First-principles data

Crystal & System & Method & Remark & Result \\
\hline
step H$_2$* + I* → HI* + H* on Al/Sc-terminated Al$_3$Sc(111) at a pre-existing I coverage of 6.0 per nm² & 1.16 nm² surface supercell & rev-vdW-DF2 & the barrier may be too high, as the path starts above the reactants' lowest state & H–H distance at the transition state (breaking bond) 0.99 Å; forming H-I bond distance at the TS 1.93 Å; ν‡ (magnitude of the imaginary frequency, fixed slab) 60 cm-1; Q$_{ads}$^TS (Bader, net) -0.72 e; E$_{ZPE}$(TS) − E$_{ZPE}$(IS) 0.00 eV \\
reaction H2* → 2 H* on Ni-terminated δ-Ni2Si(100) (axes b < a < c) precovered with 11.5 H per nm² & 1.05 nm² surface supercell & rev-vdW-DF2 & - & H–H distance at the transition state (breaking bond) 1.81 Å; ν‡ (magnitude of the imaginary frequency, fixed slab) 280 cm-1; Q$_{ads}$^TS (Bader, net) -0.17 e; E$_{ZPE}$(TS) − E$_{ZPE}$(IS) -0.10 eV \\